First-principles data

Pd6In2Te (P-62m) / DFT-HSE06 / theoretical energy band gap: 0.0 eV
Ti3Mo2Pd (P4/mmm) / DFT-r2SCAN / theoretical energy band gap: 0.0 eV
CaGe2VO6 (C2/c) / DFT-HSE06 / theoretical energy band gap: 1.6 eV
K2RuBr6 (C2/m) / DFT-HSE06 / theoretical energy band gap: 1.7 eV
K3NpPu3Se8 (R-3m) / DFT-HSE06 / theoretical energy band gap: 1.8 eV
HCFC-31 (P2_1) / r²SCAN+rVV10 / theoretical energy band gap: 6.5 eV
CsBeVO4 (Pnma) / DFT-r2SCAN / theoretical energy band gap: 3.7 eV
Rb4K2In2O5 (C2/m) / DFT-HSE06 / theoretical energy band gap: 2.6 eV
K2Na2Sb2F10·3H2O (Cmcm) / DFT-HSE06 / theoretical energy band gap: 6.1 eV
Sr2BiAmO6 (P2_1/c) / DFT-HSE06 / theoretical energy band gap: 1.5 eV
tetragonal Rb2KScF6 / DFT-HSE06 / theoretical energy band gap: 8.8 eV
Nb7O13 (P-1) / DFT-HSE06 / theoretical energy band gap: 0.3 eV
Ca10(CO3)(PO4)6 (P1) / DFT-HSE06 / theoretical energy band gap: 7.1 eV
Na3NdY2S6 (C2/m) / DFT-r2SCAN (remark: 4f levels left out) / theoretical energy band gap: 2.6 eV
NaPb2GaBr6 (R3) / DFT-HSE06 / theoretical energy band gap: 3.2 eV
C18H14N2 (P2_1) / DFT-HSE06 / theoretical energy band gap: 3.1 eV
rubidium tetrafluoroborate (Pnma) / DFT-HSE06 / theoretical energy band gap: 10.3 eV
NiIrO4 (Cmmm) / DFT-HSE06 / theoretical energy band gap: 0.8 eV
Rb2CuMgF6 (Pmmm) / r²SCAN+U / theoretical energy band gap: 2.2 eV
K2Sc2USe6 (C2/m) / r²SCAN+rVV10 / theoretical energy band gap: 0.8 eV
V5Se2S2 (C2/m) / DFT-r2SCAN / theoretical energy band gap: 0.0 eV
LaNi4P12 (Im-3) / DFT-r2SCAN / theoretical energy band gap: 0.0 eV
MgCoF4 (I4_1md) / DFT-HSE06 / theoretical energy band gap: 5.2 eV
C24H44N2O4 (P-1) / DFT-HSE06 / theoretical energy band gap: 4.8 eV